Formula & Space group & System & Functional & Result \\
\hline
Sc$_2$WO$_6$ & P321 & - & r2SCANh & magnetic moment 0.00 μB/atom \\
RuOCl$_4$ & I4 & - & optB86b-vdW & density 3.04 g/cm³; energy above competing phases 81 meV/atom \\
AlO(OH) & Pmn21 & - & r2SCAN, for one domain at 0 K & size of the longitudinal piezoelectric coefficient d along c 4.8 pC/N \\
AlTi$_3$Si$_3$O$_{12}$N & R3 & - & r2SCAN & electronic permittivity 4.15; lowest optical vibration at Γ 171 cm⁻¹; highest vibration at Γ, with the longitudinal shift 1070 cm⁻¹ \\
TiSn$_2$O$_4$ & P4$_2$/mbc & - & r2SCAN & density 5.38 g/cm³; energy above competing phases 23 meV/atom; cohesive energy 5.43 eV/atom \\
Ba$_2$PbTaO$_6$ & R$\bar{3}$ & (0001)-oriented surface & LDA & work function 3.55 eV \\
Co$_{13}$Al$_{11}$ & P4/mmm & - & r2SCAN & volume 11.4 Å³/atom \\
Fe$_4$Co$_3$Sn & R$\bar{3}$m & - & r2SCAN & magnetic moment 2.17 μB/atom \\
lanthanum dititanate & P2$_1$ & - & SCAN & formation energy -3.69 eV/atom \\
strontium tin oxide & Cmcm & - & MPB, on r2SCAN with the gap of HSE06 & shortest wavelength at which a waveguide's dispersion is anomalous 613 nm \\
Fe$_5$Co$_6$Al & Immm & - & r2SCAN & magnetic moment 2.07 μB/atom \\
PtRh3O7 & P-1 & - & r2SCAN & largest atomic moment 0.23 μB; magnetisation 0.00 T; lead of parallel spins over the best other order -6 meV per magnetic atom \\
MgAl2SiN4 & I-42m & - & r2SCANh & calculated least direct gap 4.74 eV; density 3.23 g/cm³; energy above competing phases 45 meV/atom \\
VWO4 & I41md & - & r2SCAN+U & magnetic moment 0.50 μB/atom \\
ordered In$_{0.5}$Al$_{0.5}$P & I2$_1$2$_1$2$_1$ & bands: hse06, direction: fastest, kelvin: 300, field: 100, length: 50 & ensemble Monte Carlo (on r2SCAN's valleys corrected by HSE06) & maximum drift velocity of electrons 1.05 10⁷ cm/s; field at which electrons reach 90% of their maximum velocity 31 kV/cm; fall of the electrons' velocity between the field of its maximum and twice that field 9 %; drift velocity of electrons at 100 kV/cm 0.96 10⁷ cm/s; mean energy of electrons at 100 kV/cm 0.198 eV; mean velocity of electrons over their first 50 nm at 100 kV/cm 1.26 10⁷ cm/s \\
Ta$_6$MnFe$_{17}$Ga$_8$ & I4mm & (100)-oriented surface & r2SCAN & surface energy 2.15 J/m2 \\
Li2GaGeO3N & P21 & - & G0W0@r2SCAN & electrons' onset of fast impact ionisation by G0W0 12.5 eV; calculated band gap by G0W0, as the ionisation rates use it 5.62 eV; holes' onset of fast impact ionisation by G0W0 11.9 eV; lifetime of electrons 15 eV above the conduction bottom by G0W0 3.26 fs \\
CsBa3Ca4 & P4/mmm & - & r2SCAN & formation energy 0.05 eV/atom \\
K$_6$NaGeVO$_8$ & P2$_1$ & - & r2SCAN & lattice thermal conductivity along a at 300 K by the Boltzmann equation in r2SCAN 0.72 W/(m K); lattice thermal conductivity along b at 300 K by the Boltzmann equation in r2SCAN 0.85 W/(m K); lattice thermal conductivity along c at 300 K by the Boltzmann equation in r2SCAN 0.70 W/(m K); free path beyond which half of the heat is carried at 300 K by the Boltzmann equation in r2SCAN 9.7 nm; mean lattice thermal conductivity with one isotope of each element at 300 K by the Boltzmann equation in r2SCAN 0.77 W/(m K); share of the heat-carrying phonons' scattering that is by four-phonon collisions at 300 K by the Boltzmann equation in r2SCAN 22.5 % \\
Hf$_3$Ta$_7$C$_6$ & Pm & - & r2SCAN, intrinsic part, bands filled at 300 K & spin Hall conductivity in r2SCAN -1182 ħ/e S/cm; spin Hall conductivity in r2SCAN with the spin along its own flow 129 ħ/e S/cm \\
TlSe-type InGaSe2 & I4/mcm & - & r2SCAN+rVV10 & density 5.62 g/cm³; energy above competing phases 86 meV/atom; cohesive energy 3.35 eV/atom \\
LiAl$_2$B$_4$N & R$\bar{3}$m & - & r2SCAN & magnetic moment 0.00 μB/atom \\
LaCdPO & P4/nmm & - & r2SCAN & volume 19.9 Å³/atom \\
Sr$_2$Pb & Pnma & - & HSE06 & calculated least direct gap 0.22 eV; density 5.38 g/cm³; energy above competing phases -69 meV/atom \\